DFT results

* ordered Hf0.5Zr0.5O2 in #7, N_O center, polar orthorhombic phase, Hf and Zr in alternate (001) planes, charge +3, on the O site with 2 Zr at 2.04 to 2.16 Å and 1 Hf at 2.13 Å: r2SCAN Zr Bader charge (one atom, 3.1 Å from the defect center) 2.65 e, O Bader charge (one atom, 3.1 Å from the defect center) -1.32 e, average Bader charge of 2 O atoms 3.2 Å from the defect center -1.33 e, Zr Bader charge (one atom, 3.5 Å from the defect center) 2.68 e, Hf Bader charge (one atom, 3.5 Å from the defect center) 2.65 e, O Bader charge (one atom, 3.7 Å from the defect center) -1.34 e
* Ru in P63/mmc, Zr on Ru's site at the I1 stacking fault on (0001): r2SCAN net atomic charge of Zr from Bader analysis, site nearest the fault plane 1.58 e, distance between zirconium and its closest atom, for Zr on the site nearest the fault plane 2.731 Å, Bader charge on Zr in the bulk-like region far from the fault 1.57 e, Zr nearest-neighbour distance far from the fault plane 2.707 Å, defect relaxation volume away from the fault, in the bulk-like region 6.8 Å3
* bare (-111) surface of monoclinic ZrO2, surface Zr atom (bonded to 5 O, and to 2 F of the adsorbate; 0.8 Å below the adsorbate-free surface's top heavy atom) beside reacted ClF3 (split into ClF (on O and Zr) and 2 × F (on Zr)), coverage 0.75 per nm²: r2SCAN on r2SCAN+rVV10 geometries (remark: other products may be lower) net Bader charge of the zirconium atom in the ground state 2.72 e, QTAIM charge of Zr in the presence of the core hole, including the hole's charge 2.80 e
* NH2- and H-passivated Si(100)-2×1 (one of each per dimer, NH2 lining one side of the row and H the other), Zr atom (bonded to 4 Cl, and to 2 N of the surface) of intact adsorbed ZrCl4, coverage 0.85 per nm²: r2SCAN on r2SCAN+rVV10 geometries net Bader charge of the zirconium atom in the ground state 2.41 e
* amorphous SiO2 with 4.1 OH per nm², Zr atom (in a molecule with no bond to the surface; bonded to 4 N) of intact adsorbed Zr(NEtMe)4, coverage 0.69 per nm²: r2SCAN on r2SCAN+rVV10 geometries (remark: one small patch, and a learned potential made the glass; the surface is metastable, as it has a lower form; at best metastable, as a reacted form is lower) net Bader charge of the zirconium atom in the ground state 2.33 e, QTAIM charge of Zr in the presence of the core hole, including the hole's charge 2.23 e, increase in the adsorbate's Bader electron population with the core hole (an overestimate of the charge transfer) 0.09
* orthorhombic Hf0.5Zr0.5O2 between W(001) electrodes, Zr atom (bonded to 5 O at 1.90 to 2.10 Å; 3.5 Å into the orthorhombic Hf0.5Zr0.5O2 from the electrode's outer plane that the polarization points away from) in a stack: r2SCAN (remark: one small model of the interface) ground-state net Bader charge on the zirconium atom 2.59 e, on-site electron population difference, core-hole state minus ground state, in bands within ~1 eV of EF 0.72
* TiN(111)–Hf0.5Zr0.5O2–TiN(111) sandwich structure with Hf0.5Zr0.5O2 in the orthorhombic phase, Zr atom (bonded to 5 O at 2.10 to 2.29 Å; 2.5 Å into the orthorhombic Hf0.5Zr0.5O2 from the electrode's outer plane that the polarization points towards) in a stack: r2SCAN (remark: one small model of the interface; the stack's own moments are left out) ground-state net Bader charge on the zirconium atom 1.86 e, on-site electron population difference, core-hole state minus ground state, in bands within ~1 eV of EF 0.86
* amorphous Si3N4 with 4.3 NH2 and 4.3 NH per nm², Zr atom (bonded to 4 Cl, and to 2 N of the surface) of intact adsorbed ZrCl4, coverage 0.86 per nm²: r2SCAN on r2SCAN+rVV10 geometries (remark: one small patch, and a learned potential made the glass; the surface is metastable, as it has a lower form) net Bader charge of the zirconium atom in the ground state 2.42 e
* gaseous zirconium tetrabromide (ZrBr4), Zr atom (bonded to 4 Br), isolated molecule: r2SCAN on r2SCAN+rVV10 geometries net Bader charge of the zirconium atom in the ground state 2.15 e, QTAIM charge of Zr in the presence of the core hole, including the hole's charge 1.98 e
* clean (100)-oriented MgO surface, Zr atom (bonded to 3 N and 5 C, and to O of the surface) of intact adsorbed ZrCp(NMe2)3, coverage 0.71 per nm²: r2SCAN on r2SCAN+rVV10 geometries (remark: a bond of the surface opens) net Bader charge of the zirconium atom in the ground state 2.34 e, QTAIM charge of Zr in the presence of the core hole, including the hole's charge 2.17 e, increase in the adsorbate's Bader electron population with the core hole (an overestimate of the charge transfer) 0.22
* zircon-type ZrSiO4, N_O center, charge -1, atom: Zr with 1 N at 2.03 Å and 7 O at 2.15 to 2.35 Å, 2.0 Å from the defect: r2SCAN net Bader charge on Zr in the ground state 2.67 e, Bader charge difference Δq of Zr (defective minus pristine crystal) -0.08 e
* one Zr atom on a free-standing trigonal-prismatic (1H) WS2 monolayer lacking one S atom in the upper face and the S atom directly beneath it, where it lands: r2SCAN+rVV10 QB(Zr) 1.30 e, Hirshfeld-partitioned spin magnetization on Zr 0.00 Bohr magnetons, net spin moment 0 Bohr magnetons, shortest Zr-W distance 2.70 Å
* uncovered (111) face of copper, Zr atom (bonded to 4 Br, and to 3 Cu of the surface) of intact adsorbed ZrBr4, coverage 1.14 per nm²: r2SCAN on r2SCAN+rVV10 geometries net Bader charge of the zirconium atom in the ground state 1.91 e, QTAIM charge of Zr in the presence of the core hole, including the hole's charge 1.50 e, increase in the adsorbate's Bader electron population with the core hole (an overestimate of the charge transfer) 1.21
* MIM structure with a monoclinic ZrO2(010) dielectric, TiN(001) electrodes and 5.5 × 10¹⁴ cm⁻² of excess O, Zr atom (bonded to 8 O at 2.00 to 2.63 Å; bonded to the added O; 3.4 Å into the monoclinic ZrO2(010) from the electrode's outer plane) at interstitial O (1.8 Å into the monoclinic ZrO2(010) from the electrode's outer plane) in a stack: r2SCAN (remark: one small model of the interface; includes a wider rearrangement of the stack) ground-state net Bader charge on the zirconium atom 2.67 e, on-site electron population difference, core-hole state minus ground state, in bands within ~1 eV of EF 0.33
* clean (100)-oriented TiN surface, Zr atom (bonded to 3 N and 5 C, and to N of the surface) of intact adsorbed ZrCp(NMe2)3, coverage 0.86 per nm²: r2SCAN on r2SCAN+rVV10 geometries net Bader charge of the zirconium atom in the ground state 2.16 e, QTAIM charge of Zr in the presence of the core hole, including the hole's charge 1.77 e, increase in the adsorbate's Bader electron population with the core hole (an overestimate of the charge transfer) 1.19
* aluminum nitride (AlN) in #186, Zr replacing Al at the I2 fault, (0001) plane,, charge +1: r2SCAN net atomic charge of Zr from Bader analysis, site nearest the fault plane 2.28 e, distance between zirconium and its closest atom, for Zr on the site nearest the fault plane 2.039 Å, Bader charge on Zr in the bulk-like region far from the fault 2.31 e, Zr nearest-neighbour distance far from the fault plane 2.038 Å
* amorphous InGaZnO4 with 6.9 OH per nm², Zr atom (in Cl2HOZr; bonded to O and 2 Cl, and to 2 O of the surface) of the adsorbed product of the step O-ZrCl3* + H2O → O-ZrCl2(OH)* + HCl (earlier: ZrCl4 binds at O-H and loses Cl as HCl), coverage 0.86 per nm²: r2SCAN on r2SCAN+rVV10 geometries (remark: one small patch, and a learned potential made the glass; the surface is metastable, as it has a lower form; the product may have lower forms) net Bader charge of the zirconium atom in the ground state 2.52 e, QTAIM charge of Zr in the presence of the core hole, including the hole's charge 2.51 e, increase in the adsorbate's Bader electron population with the core hole (an overestimate of the charge transfer) 0.50